LDA run on h-BN-like GaN with 16.7% Y substitution on the cation sublattice, layers constrained to be planar, ε_xx = ε_yy = -1% referred to the wurtzite phase's (0001) plane, one SQS realization, Ga40Y8N48 (remark: the same calculation in HSE06 missed its lab check) finished: calculated energy gap (counting any defect levels) = 1.9 eV